{"compound": "WTi3O8", "space_group": "Immm", "system": "-2.4% biaxial strain in the (001) plane", "method": "r²SCAN", "volume per atom [Å^3/atom]": 10.4}
{"compound": "ramsdellite titanium dioxide", "space_group": "Pnma, #62", "system": "uniaxial ε_[010] = +3%, ε⊥ = 0", "method": "GFN1-xTB (tight binding)", "remark": "doubtful", "average electron effective mass [m₀]": 3.81, "measured": "unstrained TiO2 (anatase, I41/amd): electron mass = 1 m_e (single crystal)"}
{"compound": "RuPtCuAl", "space_group": "F-43m", "method": "MVS", "average electron speed at the Fermi level [10⁵ m/s]": 3.332}
{"compound": "Cs2Cu2ZrTe4", "space_group": "C2, #5", "method": "r²SCAN", "volume per atom [Å^3/atom]": 34.8}
{"compound": "NiAlGe", "space_group": "F-43m, #216", "method": "MACE-MPA-0 (machine-learned potential)", "polycrystalline longitudinal sound velocity [km/s]": 5.607, "polycrystalline transverse sound velocity [km/s]": 2.883, "Debye temperature derived from elastic moduli [K]": 388.5}
{"compound": "Ba2PtCu", "space_group": "P2_1/m, #11", "method": "r²SCAN", "bulk modulus B0 [GPa]": 29}
{"compound": "Ni7GaAs2", "space_group": "I4/mmm", "method": "PBEsol+DMFT", "largest paramagnetic-state d-shell local moment at long times [μ_B]": 0.069, "maximum instantaneous local moment of a d shell [μ_B]": 0.996, "mass enhancement m*/m": 1.385}
{"compound": "Sr2LuFeO6", "space_group": "Fm-3m, #225", "method": "PBEsol", "volume per atom [Å^3/atom]": 12.5}